Simulation summary

theta-aluminum(III) oxide, hydrogen–hafnium complex (H_i–Hf_Al), charge -1, spin 1/2, on the Al site with 6 O at a mean 1.93 Å, about Cs symmetry, nucleus: O with 3 Al at 1.86 to 1.94 Å and 1 Hf at 2.10 Å, 2.1 Å from the atom with the most spin | r2SCAN on HSE06 geometries (remark: in a test radical the isotropic part was over 25% off the all-electron value) | isotropic part of the ¹⁷O hyperfine tensor -64.3 MHz | anisotropic ¹⁷O hyperfine coupling constant b (A∥ = a + 2b) -11.7 MHz
indium zinc oxide (amorphous, 2 In per 1 Zn), In atom (bonded to 5 O and 1 H; to 6 O without the defect; 1.94 Å from the defect) at an O vacancy holding two H (charge +2; as one H on metal and a hydroxyl; the missing O was bonded to 4 In; nearest metals In at 1.9 Å, In at 2.0 Å, In at 2.4 Å, In at 2.6 Å and In at 3.3 Å) | HSE06 on r2SCAN geometries (remark: such values missed their lab check, which had only other elements; a learned potential made the glass; includes a lasting rearrangement of the glass) | nuclear quadrupole interaction constant C_Q(¹¹⁵In) -224 MHz
indium zinc oxide (amorphous, 5 In per 1 Zn), In atom (bonded to 5 O; to 6 O without the defect; 2.36 Å from the defect) at an O vacancy holding two H (charge 0; as two H on metals; the missing O was bonded to 3 In; nearest metals In at 1.8 Å, In at 2.3 Å, In at 2.4 Å, In at 3.1 Å and In at 3.3 Å) | r2SCAN (remark: not checked against measurements; a learned potential made the glass; with the core hole its sign may differ) | In 1s BE shift (initial state only) vs. mean In BE of the defect-free film 0.56 eV | initial-state contribution to the In 1s binding energy shift, referenced to the same atom with no defect present 0.12 eV
OH-terminated SiO2(101) (α-cristobalite, single silanols, 4.9 OH nm⁻²), etch step (*NH)(*O)2SiF + HCl(g) → (*NH)(*O)SiClF + *OH (HCl breaking the Si-O back bond; NH in place of one of the site's O neighbours), lateral cell size: 1.63 nm² | r2SCAN+rVV10 (remark: charges from the smooth valence density) | net Bader charge on the O atom involved in the reaction at the transition state -1.53 e | net Bader charge on the Si atom involved in the reaction at the transition state 3.16 e | net Bader charge on the Cl atom involved in the reaction at the transition state -0.74 e | net Bader charge on the H atom involved in the reaction at the transition state 0.67 e
the gas-phase dissociative electron attachment e⁻ + Co(acac)(CO) → Co(CO) + acac⁻, acac: acetylacetonato | ωB97M-V//ωB97X-D3(BJ) (remark: not checked against measurements; spin-contaminated) | thermodynamic threshold (T = 0 K) 1.80 eV
amorphous In-Ga-Zn oxide (In:Ga:Zn = 2:1:2), O atom (of a hydroxyl; neighbours In at 2.12 Å (which has 6 O), In at 2.17 Å (5 O); H at 0.970 Å; 0.97 Å from the defect) at interstitial H (charge -1; as a hydroxyl; nearest metals In at 2.6 Å, In at 2.6 Å, Zn at 2.8 Å, In at 2.9 Å and Zn at 3.1 Å) | HSE06 ΔSCF on r2SCAN geometries (remark: a learned potential made the glass; it may ionize in a larger cell; metals trap two of the electrons, and in HSE06 such forms are almost never as stable as charge +1; without the cell's charged background, about 0.2 eV higher per unit of positive charge) | E_B(O 1s) − ⟨E_B(O 1s, defect-free film)⟩ 1.38 eV
indium zinc oxide (amorphous, 1 In per 2 Zn), O atom (bonded to 1 In and 3 Zn; 3.99 Å from the defect) at interstitial H (charge -1; as H on metal; nearest metals Zn at 1.6 Å, In at 1.9 Å, Zn at 2.1 Å, Zn at 2.6 Å and Zn at 3.2 Å) | HSE06 on r2SCAN geometries (remark: such values missed their lab check; a learned potential made the glass; usually not the lowest form at this charge) | ¹⁷O C_Q -2.37 MHz
amorphous In-Ga-Zn oxide (In:Ga:Zn = 1:1:4), O atom (bonded to 1 In and 3 Zn at 1.96 to 2.11 Å), defect-free, quenched sample 6 | r2SCAN with semicore states (remark: such values missed their lab check; a learned potential made the glass) | ¹⁷O C_Q 3.16 MHz
gallium zinc oxide (amorphous, 1 Ga per 1 Zn), O atom (bonded to 1 Ga and 2 Zn; 3.81 Å from the defect) at an O vacancy with one H 3.9 Å away (charge -1; as H on metal; the missing O was bonded to 3 Ga; the metals nearest to the vacant site are Ga at 1.3 Å, Ga at 1.5 Å, Zn at 1.8 Å, Zn at 3.2 Å and Zn at 3.3 Å) | r2SCAN (remark: such values missed their lab check; a learned potential made the glass; metals trap two of the electrons) | ¹⁷O C_Q 4.39 MHz | quadrupolar asymmetry parameter η_Q 0.69
magnesium cadmium telluride Mg3CdTe4 [P-43m], ruthenium dopant on a cadmium site (Ru_Cd), ordered alloy | r2SCAN+rVV10 (remark: the spin is unsure) | Ru site-projected magnetic moment inside the PAW augmentation sphere, defect charge -1 2.26 Bohr magnetons
MoSi2 [I4/mmm], Pd migration by the vacancy mechanism, on Si's site, paired with a vacancy of Si | PBEsol on r2SCAN geometries (remark: not checked against measurements; may not be converged with the cell's size) | E_b(solute–vacancy), with E_b > 0 for attraction 0.02 eV
cobalt monosilicide (CoSi) [P213], one Br atom captured by the Co monovacancy, Br adjacent to 7 Si and 6 Co | r2SCAN (remark: not checked against measurements; the small cell strains the interstitial, raising its energy) | interstitial Br–vacancy binding energy without zero-point correction (positive = attractive) 4.11 eV | E_b of interstitial Br to the vacancy (with ZPE, E_b > 0 for attraction) 4.13 eV
Ir [Fm-3m], cleavage through a sheet of interstitial H in the (100) plane, 27.08 H per nm² or 2 per primitive cell of the plane, neutral cell, cut between atomic planes 1.92 Å apart | r2SCAN (remark: not checked against measurements; the guests by themselves already part the crystal) | Griffith work of fracture after relaxation (both fracture surfaces together) 0.116 J/m^2
wurtzite AlN [P63mc], Cl on N's site, net spin 0 μB at charge 0 and 1 μB at charge -1 | r2SCAN (remark: such energies were too low in their lab check) | vertical photoionization energy for electron emission from charge state -1 0.96 eV | E_em for hole capture at q = -1 (vertical, if radiative) 3.95 eV
gaseous zirconium tetrachloride (ZrCl4), Cl atom (bonded to Zr; one of 4 alike), gas phase, single molecule | all-electron r2SCAN ΔSCF on r2SCAN+rVV10 geometries (remark: its lab check passed, but lacked some of these elements) | Cl 2p3/2 binding energy shift relative to Cl bonded to H in gas-phase HCl -1.36 eV
the gas-phase dissociation WHCl5 → WCl5 + H | CCSD(T)//ωB97X-D3(BJ) (remark: not checked against measurements) | BDE(0 K) 1.35 eV
bare monoclinic ZrO2(-111), surface Zr atom (bonded to 6 O, and to Cl of the adsorbate; 1.3 Å below the adsorbate-free surface's top heavy atom) beside intact adsorbed AlMe2Cl, coverage 0.75 per nm² | HSE06 ΔSCF on r2SCAN+rVV10 geometries (remark: its lab check passed, but had no case like this; its calibration, in a metal, may not carry over; less sure for a transition metal in a compound) | binding energy E_b of the zirconium 3d5/2 level with respect to the vacuum level of the surface without adsorbates (calibrated to one measured line) 186.86 eV
La/H co-substituted polar orthorhombic Hf0.5Zr0.5O2, La at 3.12% of the cation sublattice and H at 1.56% of the anion sublattice, fully relaxed, single Zr16Hf15LaO63H SQS | r2SCAN+rVV10 | mean net Bader charge of La 2.12 e | mean net Bader charge of Hf 2.73 e | mean net Bader charge of Zr 2.69 e | mean net Bader charge of O -1.35 e | mean net Bader charge of H -0.62 e
fluorinated wurtzite ZnO(10-10) slab, 11.9 F per nm², surface Zn atom (bonded to O and 2 F, and to O of the adsorbate; 0.9 Å below the adsorbate-free surface's top heavy atom) beside intact adsorbed EtOH, 0.75 nm⁻² coverage | r2SCAN ΔSCF on r2SCAN+rVV10 geometries (remark: its lab check passed, but had no case like this; the surface is metastable, as it has a lower form) | Zn 2p3/2 core-level shift with respect to the substrate line -0.05 eV | initial-state term of ΔE_B(Zn 2p3/2) relative to the substrate line -0.76 eV | final-state contribution to the Zn 2p3/2 core-level shift relative to the substrate peak 0.71 eV
indium gallium oxide (amorphous, 3 In per 1 Ga), O atom (bonded to 3 Ga at 1.85 to 2.06 Å), quenched, defect-free, sample ID 8 | LAK on r2SCAN geometries (remark: such values missed their lab check; a learned potential made the glass) | ¹⁷O C_Q 4.72 MHz
dangling bond on a silicon atom with two Si and one O nearest neighbors, in the vicinity of the HfSiO4/Si(001) interface, 0.7 Å into the Si from interface 1, the upper (001) face of Si against HfSiO4, total charge +1, reaction: Si-H + H in a bond of the channel → bare Si + H2 | r2SCAN (remark: one path at one site in one model; the reactants have a lower arrangement; the same calculation in HSE06 missed its lab check) | barrier for the forward reaction 0.92 eV | ΔE = E_final − E_initial 0.27 eV
A-type lanthanum sesquioxide, iron dopant on a lanthanum site (Fe_La), charge 0, spin 5/2, about C3v symmetry, nucleus: La with 7 O at 2.37 to 2.77 Å, 3.93 Å from the atom with the most spin, mean of 6 alike | HSE06 (remark: hardly checked against measurements for such a metal; the isotropic part lacks core polarization) | smallest-magnitude principal value of the HFC tensor A(¹³⁹La) 2.21 MHz | intermediate-magnitude principal value of the HFC tensor A(¹³⁹La) 2.39 MHz | eigenvalue of the ¹³⁹La hyperfine interaction tensor with the largest absolute value 3.78 MHz
O-substituted NbN(100) (2.6 N per nm² replaced, starting from the bare surface), removal of one surface atom as NO(g), in-plane supercell area: 0.78 nm2 | r2SCAN+rVV10 (remark: not checked against measurements; a rebuilt layer, which a real surface needn't reach; an upper bound) | removal energy at the easiest site found, with any ligands taken from the surface 7.68 eV
perovskite BaTiO3 with 1 Sc for Ti and 1 Nb for Ti in 8 formula units, lowest arrangement found, stress-free, space group Cm, pseudocubic axes a ≤ b ≤ c | r2SCAN+rVV10 (remark: not checked against measurements; includes local shifts around the defects) | mean Ti polar displacement ⟨u_a⟩ 0.080 angstrom | mean Ti polar displacement along the b axis 0.080 angstrom | average c-axis polar displacement of titanium atoms 0.144 angstrom
Si(100)-2×1 with the dangling bond of every dimer atom saturated by one F, etch step (*Si)2(*SiF)SiF + F2(g) → (*Si)2SiF2 + *SiF2 (F2 breaking the Si-Si dimer bond; doped with As; As in place of a subsurface Si, two bonds from the site), lateral cell size: 1.18 nm² | HSE06-D3(BJ)//r2SCAN+rVV10 (remark: a state is metallic, and so sensitive to the k-mesh; for very heavy doping, and the dopant's effect is uncertain by about 0.1 eV; its electronic state is in doubt; its k-points omit Γ, so the gap may be too wide) | theoretical E_LUMO − E_HOMO of the reacted thin slab (surface states counted, any gas product removed) 0.00 eV
an O vacancy near the interface of orthorhombic HfO2(100) on amorphous SiO2, 5.0 Å into the amorphous SiO2 from interface 1, total charge 0, reaction: Si-Si + H2O → Si-OH + H-Si | HISS (remark: one path at one site in one model; may include a change elsewhere in the stack; the products have a lower arrangement; not checked against measurements) | reverse reaction barrier 2.66 eV
gallium zinc oxide (amorphous, 1 Ga per 2 Zn), O atom (bonded to 1 Ga and 3 Zn; 3.26 Å from the defect) at an O vacancy (charge 0; the missing O was bonded to 4 Zn; nearest metals Zn at 1.5 Å, Zn at 1.6 Å, Zn at 1.9 Å, Zn at 2.2 Å and Zn at 3.1 Å) | r2SCAN (remark: such values missed their lab check; a learned potential made the glass) | ¹⁷O C_Q 3.28 MHz | quadrupolar asymmetry parameter η_Q 0.88
a shorted capacitor of polar (Pca21) HfO2 (001) between C-ended TiC(111) electrodes, 8 cation planes thick, rock-salt TiC strained to fit the film, single domain, polarization counted from cubic fluorite, at the interface that the polarization points toward | r2SCAN+rVV10 (remark: not checked against measurements; an electrode reconstructed; an interface reacted; the film reconstructed here) | distance between the film's outermost cation plane and the first electrode plane 1.31 angstrom | buckling of the first electrode layer 0.96 angstrom | QTAIM charge per unit area on the closer half of the electrode -1.63 e/nm² | average Bader charge of the film's outermost O atoms -1.30 e | maximum protrusion of film oxygen beyond the film's outermost cations 1.87 angstrom
a bilayer of HfSSe (Se-Hf-S from the bottom) on ZrS2 in AbC AcB stacking, sites lettered from the bottom, anions in capitals, strained to a common lattice | LDA (remark: not checked against measurements) | theoretical band gap 0.37 eV
IrSi [Pnma], free-standing 0.81 nm diameter [100] nanowire, 20 atoms per repeat, as Ir10Si10 | r2SCAN (remark: partly reconstructed from the ideal cut) | theoretical band gap 0.09 eV
tantalum(III) nitride (TaN) [P-6m2], (10-10) cleavage with P replacing N atoms at the fracture plane, WC-type structure, 2.95 P per nm² or 1 per 4 primitive cells of the plane, neutral cell, cut between atomic planes 1.70 Å apart, with N outermost on one side and Ta on the other, with P in the crystal before cleaving | r2SCAN (remark: r2SCAN probably overstates the clean faces' magnetism) | P Bader charge -1.28 e | minimum P-Ta distance 2.33 angstrom | elongation along the sheet normal 0.16 angstrom
Al adatom on free-standing monolayer SnO | r2SCAN+rVV10 (remark: the same atoms are lower as another defect; depends on the cell's size; not checked against measurements) | binding energy of the free neutral atom to the sheet (positive if bound) 2.39 eV